Simulation summary

detailed balance with unit sticking on rev-vdW-DF2 predicts that HiPr-amd adsorbed on Cu(111) (HiPr-amd: N,N'-diisopropylacetamidine) (remark: this method missed its lab check on binding energies) has a log10(kd/s⁻¹) for desorption at 200 °C of 7.7, a log10(kd/s⁻¹) for desorption at 300 °C of 9.5 and a log10(kd/s⁻¹) for desorption at 400 °C of 10.8.